K₂Zn₃S₄ [Ibam] by r²SCAN -> calculated density 3.26 g cm⁻³, energy above the lowest-energy combination of other phases -4 meV per atom, cohesive energy 3.14 eV/atom
CaZnO₂ [Pna2₁] by r²SCAN -> largest principal value of the r2SCAN BTE lattice thermal conductivity tensor at 300 K 7.66 W/(m·K)
FeSi₃ [P2₁/m] by r²SCAN -> volume 13.6 Å^3/atom
orthorhombic Ba₂TmCu₃O₇ by r²SCAN (remark: 4f moments left out) -> largest local moment 0.42 Bohr magnetons, volume magnetization μ_0M 0.00 T, modulus of the electron spin polarization P(E_F) 0.00 %, energy gain of the FM state over the most stable alternative spin configuration -20 meV per magnetic atom
TmPtGe2 [Immm] by r²SCAN (remark: 4f moments left out) -> magnetic moment 0.00 μB per atom
Hf₂InC MAX phase [P6₃/mmc] by r²SCAN+rVV10 -> magnetic moment 0.00 μB per atom
NiGa₅ (001) surface [I4/mcm], no spin by GGA-PBEsol -> surface energy γ 0.96 J/m²
NbMoO₄ [Cmmm], double counting: fixed, bands: r2scan, kelvin: 600 by r²SCAN+DMFT at 600 K with a fixed double counting (remark: with mostly assumed scattering) -> DMFT-calculated S²/ρ in the PM phase at 600 K 8.7 μW/(cm K²), electronic contribution to the thermal conductivity of the paramagnetic phase at 600 K (DMFT) 4.1 W/(m·K)